Simulation summary

compound  symmetry  system  theory  ionisation energy [eV]
PbCdZn2Se4  I-4  (100) surface, 15.3 Å film  HISS  5.89
Ba4BiI5  #71  (100)-oriented surface, 5.2 Å thick film  HSE06  4.02